Compound  Space group  Case  Method  Remark  Result
HfZrCS  P-6m2  selenium substituting for sulfur (next to 6 Hf), 1 in 8  HSE06  -  energy of substitution 0.74 eV
L12-ordered Fe<sub>3</sub>Pt  -  iridium substituting for iron, 1 in 24  HSE06  -  net μ<sub>spin</sub> per cell 75.2 μB; largest local spin magnetic moment μ<sub>spin</sub> 3.341 μB
TiTaCr<sub>4</sub>  F-43m  scandium substituting for titanium, 1 in 4  HSE06  -  electronic density of states near the Fermi level (within about 0.4 eV) 0.379 states/eV per atom
NiGeO<sub>3</sub>  R-3  (11-20) surface plane, 9.9 Å film  HSE03  -  ionization energy 7.87 eV
Ag<sub>12</sub>In<sub>6</sub>Sn  R-3  neutral indium vacancy, 38-atom cell, from the pure elements  PBEsol  -  E<sub>form</sub> 0.29 eV
Ir<sub>3</sub>Ni  P-6m2  neutral nickel-on-iridium antisite (next to 12 Ir), 36-atom cell  HISS  -  electronic density of states near the Fermi level (within about 0.4 eV) 0.849 states/eV per atom
SrPbSe<sub>2</sub>  R-3m  -  PBEsol  -  elastic stiffness constant C<sub>13</sub> 38.21 GPa; elastic stiffness constant C<sub>33</sub> 74.98 GPa; elastic stiffness constant C<sub>44</sub> 41.58 GPa; Poisson's ratio (Voigt–Reuss–Hill average) 0.264; longitudinal sound speed in the polycrystalline material 3.669 km/s; transverse wave speed c<sub>T</sub> in a polycrystalline solid 2.079 km/s
Nb3TiC2Sn2  P3m1  As substituting for Sn (next to 6 Nb and 6 Sn), 1 in 8  rev-vdW-DF2  -  electronic density of states near the Fermi level (within about 0.4 eV) 0.501 states/eV per atom
In<sub>2</sub>AlGa<sub>3</sub>P<sub>6</sub>  Cm  -  PET-OMAD-S (machine-learned potential)  -  VRH shear modulus G 34.01 GPa; isotropic Young's modulus in the Voigt–Reuss–Hill (VRH) scheme 87.32 GPa; maximum zone-centre vibrational frequency of the computational cell 445.9 cm^-1; mixing energy relative to InGa<sub>2</sub>P<sub>3</sub> and InAl<sub>2</sub>P<sub>3</sub> in the C2/m structure -1.755 meV/atom; Poisson's ratio (Voigt–Reuss–Hill average) 0.284; empirically estimated Vickers hardness 5.135 GPa
In<sub>5</sub>Al<sub>3</sub>P<sub>7</sub>As  R3m  neutral indium vacancy (site 2 of 5), 64-atom cell  r2SCAN  doubtful: the moment doesn't fit the electron count, so bands are partly filled on this k-mesh  calculated widest DOS gap near the Fermi level E<sub>F</sub> 0.811 eV; calculated energy separation between the highest filled and lowest empty states 0.000 eV
Zr<sub>2</sub>TaGe<sub>2</sub>  P4/mbm  neutral tantalum vacancy, 40-atom cell  r2SCAN  -  electronic density of states near the Fermi level (within about 0.4 eV) 0.483 states/eV per atom
Sr<sub>2</sub>LaTe<sub>3</sub>  P-3m1  -  PET-MAD-S 1.6 (machine-learned potential)  -  frequency of the lowest Γ-point optical mode (negative values denote imaginary frequencies) 58.36 cm^-1